{"formula": "CsPmTe2", "sg": "R-3m, No. 166", "xc": "r²SCAN+rVV10", "density [g/cm³]": 5.43, "energy above competing phases [meV/atom]": -97}
{"formula": "K4Li3Tl2Ga3F18", "sg": "P-3m1, No. 164", "xc": "DFT-r2SCAN", "density [g/cm³]": 4.77, "energy above competing phases [meV/atom]": 8, "cohesive energy [eV/atom]": 4.17}